Crystal; Case; Functional; Remark; Initial-state O 1s core-level binding-energy shift relative to the perfect crystal (single atom 2.3 Å from the defect center, lower value of the 2 inequivalent sites at that distance) [eV]; O 1s BE(defective) − BE(pristine), initial state only, single atom, higher-valued of 2 kinds of site at 2.3 Å from the defect centre [eV]; Initial-state shift in O 1s core-electron binding energy (ΔCEBE) from its perfect-crystal value, for a single atom 2.9 Å from the defect center [eV]; O 1s core-electron binding energy shift ΔCEBE referenced to defect-free bulk (initial-state model, mean of 3 atoms at a distance of 3.3 Å from the defect centre) [eV]; Initial-state shift in O 1s core-electron binding energy (ΔCEBE) from its perfect-crystal value, for a single atom 3.6 Å from the defect center [eV]; Initial-state shift in O 1s core-electron binding energy (ΔCEBE) from its perfect-crystal value, for a single atom 3.7 Å from the defect center [eV]
A-type lanthanum(III) oxide; pair made of an Y-for-La substitution and a vacant O site, -2 charge state, on the 6-fold coordinated O site (O–La = 2.73 Å); DFT-r2SCAN; such values missed their lab check; -0.24; -0.17; -0.11; -0.23; -0.20; -0.16